Calculated properties

A (11-20) slab of CuCo (space group R-3m) (8.6 Å film) was studied in AM05, where its net spin moment equals 0.81 μB/atom.
A (101) slab of L10 PtFe (4.4 Å film) was studied in PBE, where its net spin moment equals 1.81 μB/atom.
Within LDA, a (100) slab of NiCoFe (space group I4mm) (5.0 Å film) is found to have a net spin moment of 1.72 μB/atom.
Ni2CoCl5Br (space group Cm) was studied in PBEsol, where its net spin moment equals 0.78 μB/atom.